Calculated properties

At the r2SCAN level, neutral V_Ga in AlGa2Sc2 in No. 127 (30-atom supercell, elemental reference states) shows a formation energy E_f of 1.81 eV.
According to MACE-MPA-0 (machine-learned potential), a neutral S vacancy (site 2 of 2) in MgHgS2 in Pmc21 (32-atom cell, from the pure elements) has a formation energy E_f of 2.21 eV.
According to PBEsol, neutral Se_Te in ordered Hg0.5Zn0.5Se0.75Te0.25 in No. 115 (32-atom supercell, elemental reference states) has a formation energy E_f of -0.27 eV.
At the LDA level, neutral V_Se in NiAs-type MgSe (36-atom supercell, Se-rich conditions) (remark: doubtful: it includes the strain energy of another functional's geometry) shows a formation energy E_f of 4.27 eV.
According to HSE06, neutral V_Al (site 4 of 5) in Al9CoRuMo in No. 1 (36-atom supercell, elemental reference states) (remark: doubtful: it includes the strain energy of another functional's geometry) has a formation energy E_f of 1.17 eV.
According to HSE06, a neutral Te-on-Sn antisite (site 1 of 2) in PbSn3Te4 in Cmmm (32-atom cell, from the pure elements) (remark: doubtful: it includes the strain energy of another functional's geometry) has a formation energy E_f of 1.85 eV.
According to BLYP, neutral V_B in Al2InBP4 in No. 160 (32-atom supercell, elemental reference states) (remark: doubtful: it includes the strain energy of another functional's geometry) has a formation energy E_f of 1.03 eV.
At the PBEsol level, neutral N_i in IrSc3Y3Te2 in No. 157 (27-atom supercell, elemental reference states) shows a formation energy E_f of -2.61 eV.
According to r2SCAN, neutral B_i in Zr4PN2 in No. 63 (28-atom supercell, elemental reference states) has a formation energy E_f of 0.98 eV.
According to r2SCAN+D3(BJ), neutral Cu_Au (next to 10 Au and 2 Cu) in CuAu8 in No. 139 (27-atom supercell, Cu-rich conditions) has a formation energy E_f of 0.01 eV.
At the r2SCAN level, neutral Co_Hf (8-fold site) in Co2RhHf3 in No. 123 (24-atom supercell, elemental reference states) shows a formation energy E_f of 1.72 eV.
According to r2SCAN+D3(BJ), neutral C_i in ScLiC2O6 in No. 148 (30-atom supercell, elemental reference states) (remark: doubtful: it includes the strain energy of another functional's geometry) has a formation energy E_f of 4.42 eV.
According to r2SCAN, neutral S_Pt in PtTiHfS6 in No. 156 (36-atom supercell, elemental reference states) (remark: doubtful: it includes the strain energy of another functional's geometry) has a formation energy E_f of 2.97 eV.
According to PET-MAD-S 1.6 (machine-learned potential), neutral V_Se (site 3 of 3) in Pt3TeS2Se3 in No. 156 (36-atom supercell, elemental reference states) (remark: doubtful: it includes the strain energy of another functional's geometry) has a formation energy E_f of 2.16 eV.
According to optPBE-vdW, neutral V_Al (site 3 of 3) in Al3In4P5Sb2 in No. 8 (42-atom supercell, elemental reference states) (remark: doubtful: it includes the strain energy of another functional's geometry) has a formation energy E_f of 2.65 eV.
At the OFR2 level, neutral Mg_As in Rh7Mg4As6 in No. 229 (34-atom supercell, elemental reference states) (remark: doubtful: it includes the strain energy of another functional's geometry) shows a formation energy E_f of 0.58 eV.
At the HSE06 level, neutral V_O (next to 1 Co and 1 Ge) in CoSr2Ge2O7 in No. 113 (48-atom supercell, elemental reference states) shows a formation energy E_f of 3.61 eV.
According to PBEsol, neutral Se_Te in ordered ZnS0.5Se0.25Te0.25 in No. 115 (32-atom supercell, elemental reference states) has a formation energy E_f of -0.72 eV.
According to BEEF-vdW, neutral Pb_i in Pb2Se5 in No. 1 (35-atom supercell, Pb-rich conditions) (remark: doubtful: it includes the strain energy of another functional's geometry) has a formation energy E_f of -0.04 eV.
At the r2SCAN level, neutral V_Ag in AgCa2O6At in No. 146 (40-atom supercell, elemental reference states) shows a formation energy E_f of 1.60 eV.
At the BEEF-vdW level, neutral V_Zn (site 1 of 2) in Zn2Cd2Mg3O7 in No. 8 (42-atom supercell, elemental reference states) (remark: doubtful: it includes the strain energy of another functional's geometry) shows a formation energy E_f of 5.81 eV.
At the HSE06 level, neutral V_O (site 4 of 4) in Ti3SrBa2O9 in No. 35 (30-atom supercell, elemental reference states) (remark: doubtful: it includes the strain energy of another functional's geometry) shows a formation energy E_f of 5.90 eV.
According to r2SCAN+rVV10, neutral V_Sb (8-fold site) in Ba7Sb4O in No. 12 (36-atom supercell, elemental reference states) (remark: doubtful: it includes the strain energy of another functional's geometry) has a formation energy E_f of 4.01 eV.
According to r2SCAN+SOC, neutral V_Cu (next to 3 Al and 9 Cu) in AlCu3Pt in No. 160 (35-atom supercell, elemental reference states) (remark: doubtful: it includes the strain energy of another functional's geometry) has a formation energy E_f of 1.21 eV.